Calculated properties

Task: estimate the DFT (r2SCAN) result for MnCoIr2 (I-4m2, no. 119).
Answer: unscreened Drude plasma frequency ħω_p 3.39 eV, localised surface plasmon Q factor (−ε1/ε2) for 633 nm light 0.08, fraction of incident sunlight absorbed by an opaque specimen 32 %, luminous transmittance T_lum for a 10 nm thin film 12 % and average interband contribution to Im(ε) in the 800–2500 nm range 69

Task: estimate the DFT (r2SCAN) result for SbP2O6 (Cmcm, no. 63).
Answer: unscreened Drude plasma frequency ħω_p 1.80 eV, lowest of the three principal unscreened plasma energies 0.11 eV, ħω of the lowest plasmon 1.68 eV, interband absorption edge 3.78 eV, transparency window width above the plasmon energy 2.09 eV and fraction of incident sunlight absorbed by an opaque specimen 78 %

Q: What does DFT (r2SCAN) give for Sc2ZrN3 (P-3m1, no. 164)?
A: The unscreened Drude plasma frequency ħω_p is 4.92 eV, the lowest of the three principal unscreened plasma energies is 3.55 eV, the ħω of the lowest plasmon is 2.01 eV, the interband absorption edge is 0.49 eV, the transparency window width above the plasmon energy is 0.60 eV and the localised surface plasmon Q factor (−ε1/ε2) for 633 nm light is 0.93.

Q: What does DFT (r2SCAN) give for Ta6Nb5W (Immm, no. 71)?
A: The unscreened Drude plasma frequency ħω_p is 7.44 eV, the lowest of the three principal unscreened plasma energies is 6.80 eV, the ħω of the lowest plasmon is 14.09 eV, the localised surface plasmon Q factor (−ε1/ε2) for 633 nm light is 0.20, the fraction of incident sunlight absorbed by an opaque specimen is 32 % and the luminous transmittance T_lum for a 10 nm thin film is 31 %.

Task: estimate the DFT (r2SCAN) result for Nb6PtAu (Pm-3).
Answer: unscreened Drude plasma frequency ħω_p 3.28 eV, ħω of the lowest plasmon 13.83 eV, localised surface plasmon Q factor (−ε1/ε2) for 633 nm light 0.19, fraction of incident sunlight absorbed by an opaque specimen 32 %, luminous transmittance T_lum for a 10 nm thin film 12 % and average interband contribution to Im(ε) in the 800–2500 nm range 68

Task: estimate the DFT (r2SCAN) result for Np2N3 (Ia-3, no. 206).
Answer: unscreened Drude plasma frequency ħω_p 0.57 eV, fraction of incident sunlight absorbed by an opaque specimen 67 %, luminous transmittance T_lum for a 10 nm thin film 55 % and average interband contribution to Im(ε) in the 800–2500 nm range 13

Task: estimate the DFT (r2SCAN) result for ZnInSn (P-1, no. 2).
Answer: unscreened Drude plasma frequency ħω_p 8.02 eV, lowest of the three principal unscreened plasma energies 7.42 eV, ħω of the lowest plasmon 12.27 eV, localised surface plasmon Q factor (−ε1/ε2) for 633 nm light 1.6, fraction of incident sunlight absorbed by an opaque specimen 15 % and luminous transmittance T_lum for a 10 nm thin film 12 %

Task: estimate the DFT (r2SCAN) result for CaLa3Zn2 (P4/mmm).
Answer: unscreened Drude plasma frequency ħω_p 2.36 eV, lowest of the three principal unscreened plasma energies 1.01 eV, ħω of the lowest plasmon 11.08 eV, localised surface plasmon Q factor (−ε1/ε2) for 633 nm light 0.55, fraction of incident sunlight absorbed by an opaque specimen 36 % and luminous transmittance T_lum for a 10 nm thin film 28 %

Task: estimate the DFT (r2SCAN) result for YNi3Zn9 (C2/m, no. 12).
Answer: unscreened Drude plasma frequency ħω_p 4.30 eV, lowest of the three principal unscreened plasma energies 4.00 eV, ħω of the lowest plasmon 13.14 eV, localised surface plasmon Q factor (−ε1/ε2) for 633 nm light 0.27, fraction of incident sunlight absorbed by an opaque specimen 34 % and luminous transmittance T_lum for a 10 nm thin film 24 %

Task: estimate the DFT (r2SCAN) result for TaVRh2 (P4/mmm).
Answer: unscreened Drude plasma frequency ħω_p 4.78 eV, ħω of the lowest plasmon 10.01 eV, fraction of incident sunlight absorbed by an opaque specimen 39 %, luminous transmittance T_lum for a 10 nm thin film 16 % and average interband contribution to Im(ε) in the 800–2500 nm range 42

Task: estimate the DFT (r2SCAN) result for Ba2Ge3 (Cmcm, no. 63).
Answer: unscreened Drude plasma frequency ħω_p 3.16 eV, lowest of the three principal unscreened plasma energies 1.23 eV, ħω of the lowest plasmon 11.20 eV, fraction of incident sunlight absorbed by an opaque specimen 53 %, luminous transmittance T_lum for a 10 nm thin film 38 % and width of the photon-energy range with hyperbolic dispersion 0.27 eV

Q: What does DFT (r2SCAN) give for Y2IrZnC (P4/mmm)?
A: The unscreened Drude plasma frequency ħω_p is 4.13 eV, the lowest of the three principal unscreened plasma energies is 3.89 eV, the ħω of the lowest plasmon is 4.94 eV, the transparency window width above the plasmon energy is 0.00 eV, the localised surface plasmon Q factor (−ε1/ε2) for 633 nm light is 0.01 and the fraction of incident sunlight absorbed by an opaque specimen is 47 %.

Task: estimate the DFT (r2SCAN) result for Nb2MoRu (P4/mmm, no. 123).
Answer: unscreened Drude plasma frequency ħω_p 5.36 eV, lowest of the three principal unscreened plasma energies 5.22 eV, ħω of the lowest plasmon 10.81 eV, localised surface plasmon Q factor (−ε1/ε2) for 633 nm light 0.18, fraction of incident sunlight absorbed by an opaque specimen 35 % and luminous transmittance T_lum for a 10 nm thin film 11 %

Q: What does DFT (r2SCAN) give for Hf2CuZn (Fm-3m)?
A: The unscreened Drude plasma frequency ħω_p is 3.42 eV, the ħω of the lowest plasmon is 14.48 eV, the fraction of incident sunlight absorbed by an opaque specimen is 47 %, the luminous transmittance T_lum for a 10 nm thin film is 25 % and the average interband contribution to Im(ε) in the 800–2500 nm range is 27.

Q: What does DFT (r2SCAN) give for RuRh2Au (P4/mmm)?
A: The unscreened Drude plasma frequency ħω_p is 6.60 eV, the lowest of the three principal unscreened plasma energies is 5.73 eV, the localised surface plasmon Q factor (−ε1/ε2) for 633 nm light is 0.88, the fraction of incident sunlight absorbed by an opaque specimen is 21 %, the luminous transmittance T_lum for a 10 nm thin film is 11 % and the width of the photon-energy range with hyperbolic dispersion is 0.00 eV.

Task: estimate the DFT (r2SCAN) result for Zr4BiSbP2 (P-6m2).
Answer: unscreened Drude plasma frequency ħω_p 2.40 eV, lowest of the three principal unscreened plasma energies 2.12 eV, ħω of the lowest plasmon 17.80 eV, fraction of incident sunlight absorbed by an opaque specimen 48 %, luminous transmittance T_lum for a 10 nm thin film 26 % and width of the photon-energy range with hyperbolic dispersion 0.00 eV